CuLaSi2 (Cmcm, #63) was studied in r²SCAN, where its ratio of absorption cross-section to particle volume for a small sphere suspended in water at wavelengths of 400 to 700 nm equals 15 μm²/μm³ and its ratio of absorption cross-section to particle volume for a small sphere suspended in water at wavelengths of 700 to 1350 nm equals 4.7 μm²/μm³.

AgAu4Hf (C2/m, #12) was studied in r²SCAN, where its L* value equals 72, its CIE a* equals 0.00, its color parameter b* equals -4 and its CIELAB chroma equals 4.

AuInS2 (P6_3/mmc, #194) was studied in r²SCAN, where its unsigned quadrupole coupling constant (QCC) of S equals 7.13 MHz and its highest-frequency S NQR line equals 3.57 MHz.

Within r²SCAN+U, NiAlW2O8 (P1) is found to have a maximum spin moment within an atomic sphere of 1.66 μ_B.

AgPt2Sr4 (Cm, #8) was studied in r²SCAN, where its ρλ product along the least favorable axis equals 74.9 ×10⁻¹⁶ Ω m².

Sc4AgInGa2 (R-3m) was studied in r²SCAN, where its nearest-neighbour bond length d(Sc–Ga) equals 2.87 Å, its nearest-neighbour bond length d(Sc–Ag) equals 2.91 Å and its nearest-neighbour bond length d(Sc–In) equals 2.98 Å.

Ag14Sn2Te9 (P-1, #2) was studied in HSE06, where its calculated lowest direct bandgap equals 0.96 eV, its calculated SOC-corrected band gap equals 0.78 eV and its calculated direct gap Eg,dir with spin-orbit coupling included equals 0.78 eV.

GaGeY2 (Amm2, #38) was studied in r²SCAN, where its ρλ product along the least favorable axis equals 151 ×10⁻¹⁶ Ω m².

CaMn2O10P2 (Fddd, #70) was studied in r²SCAN+U, where its calculated lowest direct bandgap equals 0.43 eV.

Na6Ca3Mn(CO3)6F2 (P1) was studied in r²SCAN+U, where its m(Mn) equals 4.20 μ_B.

Within r²SCAN+rVV10, ClIOPb2 (Cmme, #67) is found to have a mean atomic volume of 26.9 Å^3/atom.

Bi2GeS4 (Pnma, #62) was studied in r²SCAN with spin–orbit coupling, where its valence-band spin-splitting energy equals 0.00 meV, its valence-band spin-splitting strength αv equals 0.00 eV Å, its conduction-band spin splitting Δc equals 0.00 meV and its spin-splitting coefficient αCB equals 0.00 eV Å.

Hf2RuTa3 (P6_3/mmc, #194) was studied in r²SCAN, where its D(EF) with spin-orbit interaction equals 0.41 per eV per atom and its cohesive energy Ec including the spin-orbit interaction equals 7.07 eV per atom.

Within r²SCAN+U, CeO6Ra2U (Fm-3m, #225) is found to have a highest-frequency O NQR line of 0.366 MHz.

Within r²SCAN+rVV10, Cs2Te5U2 (Cmce, #64) is found to have a heat of formation of -1.16 eV per atom.

NdFe4B4 (P42/n) was studied in r²SCAN (remark: 4f moments left out), where its log-log slope of magnetic moment versus volume equals 2.39 and its inverse volume compressibility equals 159 GPa.

Cu3La2Si5 (Ibam, #72) was studied in r²SCAN, where its nearest-neighbour bond length d(Cu–Si) equals 2.40 Å and its nearest-neighbour bond length d(La–Si) equals 3.10 Å.

Within r²SCAN, Ca3La2Si4 (P2_1/c, #14) is found to have a C44 of 47.4 GPa, a C55 of 48.8 GPa, a C66 of 49.9 GPa, a C15 of -9.9 GPa, a C25 of -0.6 GPa and a C35 of -11.7 GPa.

Within r²SCAN, CoMo2Ru (I4/mmm, #139) is found to have a net magnetic moment μ of 0.00 μB/atom.

C6H2N3O7Tl (P2_1/c, #14) was studied in r²SCAN+rVV10, where its ΔE(VB1–VB2) equals 0.00 eV.

Within r²SCAN+rVV10, C13H18BrClO3 (P2_1, #4) is found to have a bromine 4p occupation number per atom of 5.1, a bromine 4p band centre (filled states only, valence band top at zero) of -0.97 eV, a chlorine 3p occupation number per atom of 5.2 and a chlorine 3p band centre (filled states only, valence band top at zero) of -1.47 eV.

AuRh4Sn3Sr2 (P-4m2, #115) was studied in r²SCAN, where its mean atomic volume equals 21.8 Å^3/atom.

Within r²SCAN+rVV10, AsLa3Sb2 (Immm, #71) is found to have a mean energy of the filled antimony 5p states measured from the Fermi level of -1.60 eV, an arsenic 4s occupation number per atom of 1.5, a mean energy of the filled arsenic 4s states measured from the Fermi level of -9.74 eV, an arsenic 4p occupation number per atom of 3.9 and a mean energy of the filled arsenic 4p states measured from the Fermi level of -1.75 eV.

Pd6TiY (P4/mmm, #123) was studied in r²SCAN, where its NN Pd–Pd separation equals 2.73 Å, its nearest-neighbour bond length d(Ti–Pd) equals 2.73 Å and its nearest-neighbour bond length d(Y–Pd) equals 2.83 Å.